optPBE-vdW gives Ag1 Pd1 Y2 (P4/mmm) (-2% biaxial strain in the (110) plane) (remark: doubtful) a D(E) averaged from about 0.2 eV below to about 0.2 eV above EF of 0.803 states/eV per atom and an average Fermi velocity of 4.572 10⁵ m/s.
optB86b-vdW gives Hf1 Rh2 Zn1 (Pmmm) (on the lattice of TaRh2Zn) a D(E) averaged from about 0.2 eV below to about 0.2 eV above EF of 0.305 states/eV per atom and an average Fermi velocity of 5.993 10⁵ m/s.
DFT (PBEsol) gives C4 Si1 Ti1 V2 (P3m1) (on the lattice of Ta2TiSiC4) a D(E) averaged from about 0.2 eV below to about 0.2 eV above EF of 0.623 states/eV per atom.
r2SCAN+D3(BJ)-ATM gives A15 Nb3Sn (Pm-3n) (-1.6% uniaxial strain along [001]) a D(E) averaged from about 0.2 eV below to about 0.2 eV above EF of 1.219 states/eV per atom, a strain energy per atom of 0.658 meV/atom and a uniaxial tensile stress (negative in compression) of -2.065 GPa.
DFT (r2SCAN) gives CrB-type nickel monoboride (+3% shear strain between [010] and [100]) a D(E) averaged from about 0.2 eV below to about 0.2 eV above EF of 0.270 states/eV per atom, an average Fermi velocity of 4.821 10⁵ m/s, a strain energy per atom of 3.050 meV/atom and a shear stress σs of 4.127 GPa.
DFT (PBEsol) gives Co2 Cu1 Nb3 (P-3m1) (-1% uniaxial strain along [11-20]) a D(E) averaged from about 0.2 eV below to about 0.2 eV above EF of 0.826 states/eV per atom, a strain energy per atom of 0.892 meV/atom and a uniaxial tensile stress (negative in compression) of -2.094 GPa.
BLYP+SOC gives F2 Ni1 O2 Sr2 (I4/mmm) a D(E) averaged from about 0.2 eV below to about 0.2 eV above EF of 0.358 states/eV per atom, a maximum spin magnetic moment on a single atom of 0.578 μ_B and a largest single-atom μ_orb (magnitude) of 0.084 μ_B.
TPSS predicts that Cd1 Nb1 Ni1 (F-43m) has a D(E) averaged from about 0.2 eV below to about 0.2 eV above EF of 1.616 states/eV per atom and an average Fermi velocity of 2.024 10⁵ m/s.
DFT (PBEsol) gives MgCd2Sn (P4/mmm) a D(E) averaged from about 0.2 eV below to about 0.2 eV above EF of 0.381 states/eV per atom, an arithmetic mean of the Voigt and Reuss shear moduli of 12.90 GPa, a polycrystalline Young's modulus (Hill) of 35.84 GPa, an elastic modulus C11 of 82.43 GPa, an elastic modulus C12 of 40.65 GPa and an elastic modulus C13 of 41.86 GPa.
hybrid DFT (HSE06) predicts that Al3 As2 In1 N2 (P3m1) has a D(E) averaged from about 0.2 eV below to about 0.2 eV above EF of 0.056 states/eV per atom.
OFR2 predicts that N4 Sc4 Zr1 (I4/m) has a D(E) averaged from about 0.2 eV below to about 0.2 eV above EF of 0.325 states/eV per atom.
WC gives VS (vanadium(II) sulfide) (P-6m2) a D(E) averaged from about 0.2 eV below to about 0.2 eV above EF of 0.763 states/eV per atom and an average Fermi velocity of 3.444 10⁵ m/s.